DFT results

| crystal | space group | system | method | remark | magnetic moment [μB/atom] | lab value |
|---|---|---|---|---|---|---|
| VNbSe4 | Cmmm | (100) surface, 13.0 Å film | PBEsol | doubtful | 0.12 | - |
| CoCu4 | - | (100) film, about 7 Å thick ({211} on the underlying cubic axes) | PBEsol | - | 0.31 | - |
| Al$_2$AgCo | #123 | (110) surface, 4.0 Å thick film | PBEsol | - | 0.13 | - |
| Ta$_2$C | - | thin (10$\bar{1}$0)-oriented layer, around 8 angstroms thick, outermost tantalum swapped out for vanadium | PBEsol | - | 0.29 | - |
| Fe$_3$Pd | #225 | (110) surface, 8.3 Å thick film | rVV10 | - | 2.17 | - |
| hcp Co | P63/mmc | - | PBE | - | 1.61 | saturation moment per atom 1.715 μB (hexagonal, near 0 K) |
| TiTaO$_4$ | #65 | (010) surface, 13.6 Å thick film | vdW-DF-C09 | - | 0.12 | - |
| bcc Fe | #229 | - | PBE | - | 2.08 | saturation moment per atom 2.22 μB (ground state) |
| BaCuCoAs2 | I-4m2 | (100) surface, 4.1 Å film | PBE | doubtful | 0.03 | - |
| Al$_2$CrMnO$_4$Cl$_4$ | #42 | ultrathin sheet, 2-layer | HSE06 | - | 0.58 | - |
| Fe$_4$MgLiO$_8$ | #216 | - | r2SCAN | not the ground state | 1.36 | - |
| Fe2Pt3Ni | P2/m | (001) surface, 6.6 Å film | WC | - | 1.36 | - |
| PdFe | #166 | (10$\bar{1}$0) surface, 6.3 Å thick film | AM05 | - | 1.67 | - |
| NiSi | - | thin (001)-oriented layer, around 9 angstroms thick, outermost nickel swapped out for iron | r2SCAN | - | 0.18 | - |
| Mo$_2$WCrAs$_4$I$_4$ | - | ultrathin sheet | LDA | - | 0.04 | - |
| WMnCo2P2 | Pmn21 | (100) surface, 7.1 Å film | PBEsol | - | 0.44 | - |
| ilmenite NiTiO3 | R-3 | (0001) surface, 9.2 Å film | HSE03 | - | 0.40 | - |
| HfVS$_4$ | #10 | - | r2SCAN+rVV10 | - | 0.17 | - |
| fcc Ni | - | (111) surface, 6.0 Å thick film | AM05 | - | 0.66 | - |
| Ni2GeSi | - | (100) film, about 9 Å thick, with V for the outermost Ge | PBE+rVV10L | - | 0.25 | - |
| Al$_2$PtCo | #123 | (110) surface, 8.5 Å thick film | LDA | - | 0.00 | - |
| FeMnB$_2$ | - | thin (100)-oriented layer, ca. 7 Å thick, in the ordered crystal's own setting, outermost Fe sites occupied by Os | r2SCAN | - | 0.87 | - |
| MnNaK$_5$Cl$_8$ | #71 | - | PBEsol | - | 0.33 | - |
| PdCo$_4$ | #71 | (010) surface, 7.1 Å thick film | PBE | - | 1.50 | - |